Crystal	Symmetry	Method	Elastic stiffness constant C$_{33}$ [GPa]	Elastic stiffness constant C$_{44}$ [GPa]	Voigt-Reuss-Hill Poisson ratio ν$_{VRH}$	Speed of sound (longitudinal, polycrystalline) [km s⁻¹]	Transverse sound velocity v$_t$ of the polycrystalline aggregate [km s⁻¹]	θ$_D$ from elastic constants [K]
trigonal FrKAg$_2$Te$_2$	P$\bar{3}$m1	GGA-PBEsol	27.78	12.03	0.261	2.822	1.604	164.0